DFT results

Q: What does r2SCANh give for Y27AsN26 (Fm-3m, #225)?
A: The ΔHf is -1.91 eV/atom.

Q: What does DFT (r2SCAN) give for Sc2SbSe (Pnma)?
A: The ΔHf is -1.49 eV/atom.

Task: estimate the DFT (r2SCAN) result for Sc5Te4 (I4/m, #87) (without spin polarization).
Answer: ΔHf -1.14 eV/atom

Task: estimate the DFT (r2SCAN) result for Bi4CaO8 (P-1, #2).
Answer: ΔHf -1.41 eV/atom